First-principles data

According to PBEsol, SnCdBeGeP4 (I-4) has a mean electron mass of 0.25 electron masses.